formula; case; method; remark; result
OH-terminated anatase TiO2(001) (4.7 terminal OH nm⁻²); "O atom (in C11H18OTi; bonded to C and Ti) of the adsorbed product of the step O-H* + O-Ti(C5Me5)(OMe)2* → (O)2Ti(C5Me5)(OMe)* + MeOH (earlier: Ti(C5Me5)(OMe)3 binds at O-H and loses OMe as MeOH), coverage 0.78 per nm²"; r2SCAN ΔSCF on r2SCAN+rVV10 geometries; "not checked against measurements; the real surface's full reconstruction is left out; the product may have lower forms"; "core-level O 1s binding-energy shift (relative to O bonded to C and Ti in gaseous Ti(C5Me5)(OMe)3) 0.61 eV; initial-state part of the O 1s shift (relative to O bonded to C and Ti in gaseous Ti(C5Me5)(OMe)3) 1.85 eV; final-state (screening) part of the O 1s shift (relative to O bonded to C and Ti in gaseous Ti(C5Me5)(OMe)3) -1.24 eV"
amorphous ternary oxide containing gallium and zinc in a mole ratio of 1 to 5; "Zn atom (bonded to 4 O; 3.18 Å from the defect) at an O vacancy with one H 2.8 Å away (charge -1; as H on metal; the missing O was bonded to 1 Ga and 2 Zn; the metals nearest to the vacant site are Zn at 1.5 Å, Ga at 1.6 Å, Zn at 1.9 Å, Zn at 3.2 Å and Zn at 3.5 Å)"; HSE06 on r2SCAN geometries; "such values missed their lab check; a learned potential made the glass; metals trap two of the electrons, and in HSE06 such forms are almost never as stable as charge +1"; zinc-67 quadrupolar coupling C_Q -20.1 MHz
clean β-Ga2O3(010) surface; "C atom (in C4H12NSi; bonded to 3 H and Si; one of 2 alike) of reacted SiMe2(NMe2)2 (split into C4H12NSi (on Ga and O) and C2H6N (on Ga)), coverage 0.73 per nm²"; r2SCAN+rVV10; "the surface is metastable, as it has a lower form; other products may be lower"; "length of the C–H bond 1.09 angstrom; length of the C–Si bond 1.87 angstrom; Δz above the uppermost heavy atom of the adsorbate-free surface 2.8 angstrom"
ligand-exchange pathway from SnCl4 + Ga(CH3)3 to Sn(CH3)Cl3 + Ga(CH3)2Cl in the gas phase; -; ωB97X-D3(BJ); -; "distance between the newly bonded Sn and C atoms in the first product 2.10 angstrom; Mayer bond order of the first product's new tin–carbon bond 1.08; Hirshfeld partial charge on the Sn atom of the first product 0.56 e; r(Ga–Cl) for the bond formed in the second product 2.17 angstrom; Mayer bond order between the newly bonded Ga and Cl atoms in the second product 1.04; Hirshfeld charge at the Ga center of the second product 0.53 e"
m-HfO2; F–Y defect pair (FO–YHf), charge 0, on the O site with 3 Hf at 2.04 to 2.14 Å, atom: Y with 6 O at 2.15 to 2.33 Å and 1 F at 2.24 Å, part of the defect; HSE06 ΔSCF on r2SCAN geometries; such values missed their lab check, which had only other elements; ΔE_B(Y 3d) relative to Y_Hf (q = -1) 0.58 eV
free-standing rutile (P42/mnm) TiO2(110) slab with 6 cation layers; 2×1 cell, bare, doped with 1 Ba for Ti and 1 O vacancy per 38 Å² cell, dopants in the outermost cation layer; r2SCAN on r2SCAN+rVV10 geometries; not checked against measurements; "solution energy (taking up rock-salt BaO and giving off rutile TiO2) -0.470 eV per Ba; change in the vacuum level difference across the slab relative to the undoped slab (surface closer to the dopants minus surface farther away) -1.28 eV"
amorphous In-Ga-Zn-O (In:Ga:Zn = 3:1:1); "In atom (with a share of the trapped electrons; neighbours O at 2.12, 2.16 and 2.25 Å; nearest metal Zn at 2.80 Å; 1.58 Å from the defect) at an O vacancy with one H 2.2 Å away (charge -1; as H on metal; the missing O was bonded to 2 In and 1 Zn; the metals nearest to the vacant site are In at 1.6 Å, Zn at 1.7 Å, In at 2.4 Å, Ga at 3.3 Å and In at 3.5 Å)"; HSE06 ΔSCF on r2SCAN geometries; "not checked against measurements; a learned potential made the glass; it may ionize in a larger cell; metals trap two of the electrons, and in HSE06 such forms are almost never as stable as charge +1; without the cell's charged background, about 0.2 eV higher per unit of positive charge"; XPS chemical shift ΔE_b of the In 3d level relative to its mean in the defect-free film -0.48 eV
clean TiN(100) surface; ordered monolayer of the sulfonic acid C10H5F17O3S (R-SO3H → RSO3* + ½ H2, R = 1H,1H,2H,2H-perfluorodecyl); r2SCAN+rVV10 on rev-vdW-DF2 geometries; "not checked against measurements; a small difference, which magnifies errors"; "energy change per molecule added on taking the packing density from 2.80 to 3.20 per nm² (negative if energy is released) -3.7 eV; energy change per molecule added on taking the packing density from 3.20 to 3.74 per nm² (negative if energy is released) -4.1 eV"
bare Cu2O(111); reaction InMe3 → InMe2* + Me* (dissociative adsorption), 1.24 nm² cell; HSE06-D3(BJ)//r2SCAN+rVV10; "not checked against measurements; a more strongly bound state lies off this path; includes a rearrangement of the surface; the gas binds more strongly elsewhere, from where a barrier would be higher; the reference surface relaxed to a lower form; the surface rearranged as it relaxed"; adsorption energy E_ads of the reactant (negative = exothermic) -2.14 eV
aqueous cleavage of the Sn-O bond of Sn(CH3)2(OH)-OSn(OH)2CH3 (a cluster model of a tin-oxo resist) by H2O2 (keeping its O-O bond); 3 further explicit waters, etchant at 1 mol/L, a path on which the metal first binds the new group; LC-ωPBE-D3(BJ)/SMD//B3LYP-D4; "this method missed its lab check; the change with temperature is unreliable; rough, as its top isn't a saddle; the metal has fewer neighbors than in many solids, so may react far more easily than its film; the metal may hold too few waters; ωB97M-V's barriers on metals are below measured ones; forms with a further bridge, which can be much lower, were left out"; log10(k_Eyring/s⁻¹) per bond at 80 °C with 1 mol/L etchant 8.6
partially F-exchanged Cl–Si(100)-(2×1), one Cl per dimer atom before 3.4 exchanges of Cl for F per nm²; one impact of a neutral 25 eV Ar atom, incident along the normal, aimed at a point 0.1 Å from the highest Si atom, on a line that passes 0.58 Å from F 1.5 Å above the top and 0.10 Å from Si at the top, slab at 0 K; r2SCAN molecular dynamics; "not checked against measurements; one trajectory, not a mean"; "number of ruptured slab bonds left unhealed between the remaining atoms after relaxation 2; bond formation count in the slab between the remaining atoms, after relaxing 2"
hafnon (HfSiO4); P–P defect pair (PSi–PSi), charge -1, spin 1/2, about C1 symmetry, nucleus: O with 1 P at 1.58 Å and 2 Hf at 2.17 to 2.35 Å, 3.15 Å from the atom with the most spin; PBEsol on HSE06 geometries; this charge is never the stable one; "¹⁷O hyperfine coupling (A_xx + A_yy + A_zz)/3 -20.1 MHz; uniaxial hyperfine constant b of the oxygen-17 nucleus (A∥ = a + 2b) -2.82 MHz; oxygen-17 quadrupole coupling constant (QCC) -5.14 MHz; N↑ − N↓ in the atom's Voronoi cell 0.021 electrons"